Computed values

monoclinic Ca2Pd2Ga (C2/c, no. 15) (r2SCAN structure, axes b < c < a) was studied in PBEsol + Boltzmann transport with a constant relaxation time (remark: the same calculation in r2SCAN missed its lab check on Hall coefficients for a constant mean free path; the mean Hall coefficient's sign depends on the scattering that is assumed; so anisotropic that a polycrystal's value can lie far from the mean), where its ordinary Hall effect (OHE) coefficient averaged over orientations at 295 K (weak field, negative for electrons) equals -5.62 ×10⁻¹⁰ m³/C.

The band of the twist of SiH2 bonded to two Si (mixed with the motion of the slab's own bonds; one mode per cell) at the reacting site before the step SiH2* → Si* + H2(g) (bridging the two atoms of one dimer (Si and Si)) on otherwise pristine 2×1-reconstructed silicon (001) surface (2.4 nm² cell) was studied in DFT-PBEsol (remark: not checked against measurements), where its I_IR per cell (E ⊥ surface) equals 0.0 km/mol.

Within HSE06 on r²SCAN geometries, an O atom (bonded to 2 Ga and 1 Zn; 3.08 Å from the defect) at an O vacancy holding one H (charge -1; as H on metal; the missing O was bonded to 1 In, 2 Ga and 1 Zn; nearest metals Ga at 1.7 Å, Ga at 1.7 Å, Zn at 1.9 Å, In at 2.6 Å and Ga at 3.2 Å) in amorphous In-Ga-Zn oxide (In:Ga:Zn = 1:3:6) (remark: such values missed their lab check; a learned potential made the glass; metals trap two of the electrons, and in HSE06 such forms are almost never as stable as charge +1) is found to have a nuclear quadrupole coupling constant C_Q of ¹⁷O of 4.25 MHz.

Ru-substituting Co at the [001] symmetric tilt Σ5 (310) grain boundary in CsCl-type RuAl (one solute atom per 0.84 nm²) was studied in DFT-PBEsol (remark: not checked against measurements), where its E_seg at the most stable segregation site, relative to a substitutional site in bulk RuAl (negative if bound) equals 0.34 eV.